r2SCAN meta-GGA gives H13 Li1 Mg4 Os2 (space group No. 194) an Os-site Vzz of 0.085 ×10²¹ V/m² and an EFG asymmetry parameter η at the Os site of 0.00.
r2SCAN meta-GGA gives Ga1 Pt1 Zn2 (space group No. 194) a Pt-site Vzz of -10.3 ×10²¹ V/m² and an EFG asymmetry parameter η at the Pt site of 0.00.
r2SCAN meta-GGA gives VNi6Pt2 (space group C2/m) a Pt-site Vzz of -8.50 ×10²¹ V/m² and an EFG asymmetry parameter η at the Pt site of 0.66.
r2SCAN meta-GGA gives Sc3MgIr2 (space group P4/mmm) an Ir-site Vzz of 7.94 ×10²¹ V/m² and an EFG asymmetry parameter η at the Ir site of 0.00.
r2SCAN meta-GGA predicts that Ba1 Ir1 O6 Te1 (space group No. 149) has an Ir-site Vzz of -31.0 ×10²¹ V/m² and an EFG asymmetry parameter η at the Ir site of 0.44.
r2SCAN meta-GGA predicts that Ir2 Nd5 (space group No. 15) has an Ir-site Vzz of 21.0 ×10²¹ V/m², an EFG asymmetry parameter η at the Ir site of 0.77, a magnitude of e²qQ/h at the Ir site of 415 MHz and a highest nuclear quadrupole resonance frequency of iridium of 227 MHz.
r2SCAN meta-GGA gives Ca4 Ga2 Sr1 (space group No. 11) a Sr-site Vzz of 3.43 ×10²¹ V/m², an EFG asymmetry parameter η at the Sr site of 0.73, a magnitude of e²qQ/h at the Sr site of 25.3 MHz and a highest nuclear quadrupole resonance frequency of strontium of 4.03 MHz.
r2SCAN meta-GGA gives Ir1 N2 Ti4 (space group No. 63) an Ir-site Vzz of 21.1 ×10²¹ V/m², an EFG asymmetry parameter η at the Ir site of 0.96, a magnitude of e²qQ/h at the Ir site of 417 MHz and a highest nuclear quadrupole resonance frequency of iridium of 238 MHz.